MS2 run on intermetallic Fe3Co2Ni7 (Pmm2, orthorhombic) finished: magnetic moment = 1.41 μB per atom
PET-MAD-S 1.6+D3(BJ) (machine-learned potential) run on InGaPAs (Pmn2_1, orthorhombic), under biaxial strain of -2% in the (001) plane finished: strain energy = 5.868 meV per atom, avg. in-plane stress (+ = tension) = -2.016 GPa
PET-OMAD-S (machine-learned potential) run on ordered Ta0.5Nb0.5N (P-6m2, hexagonal), under biaxial strain of +1% in the (0001) plane finished: strain energy = 3.704 meV per atom, avg. in-plane stress (+ = tension) = 5.587 GPa
DFT-LDA run on ordered InTe0.5Se0.5 (R3m, rhombohedral) finished: bulk elastic modulus = 27 GPa